DFT results

4H-SiC in P63mc, Al on Si's site next to B on Si's site, 4H polytype, charge -1, spin 1/2, on the hexagonal site of Si and the quasi-cubic site of Si, about Cs symmetry, nucleus: Si with 4 C at 1.86 to 1.89 Å, 1.86 Å from the atom with the most spin / HSE (remark: the isotropic part lacks core polarization) / eigenvalue of A(²⁹Si) closest to zero 26.0 MHz / ²⁹Si A-tensor principal component of second-largest magnitude 26.3 MHz / ²⁹Si HF tensor principal value A_ii (largest in magnitude) 28.2 MHz
diamond cubic Si in Fd-3m, Ga on Si's site next to Te on Si's site, charge 0, spin 1/2, about C3v symmetry, nucleus: Si with 4 Si at 2.35 to 2.36 Å, 5.77 Å from the atom with the most spin, mean of 6 alike / HSE (remark: the cell is far too small for this state; sensitive to the k-mesh; the isotropic part lacks core polarization) / eigenvalue of A(²⁹Si) closest to zero -21.0 MHz / ²⁹Si A-tensor principal component of second-largest magnitude -21.1 MHz / ²⁹Si HF tensor principal value A_ii (largest in magnitude) -22.0 MHz